Ni8RhS8 [Fm-3m] / r2SCAN / elastic constant (C11): 200 GPa / elastic constant (C12): 87.3 GPa / elastic constant (C44): 48.7 GPa
CaMnO8P2Sr [P-1] / r2SCAN+U / elastic constant (C11): 116 GPa / elastic constant (C12): 52.6 GPa / elastic constant (C13): 60.4 GPa / elastic constant (C22): 150 GPa / elastic constant (C23): 58.1 GPa / elastic constant (C33): 136 GPa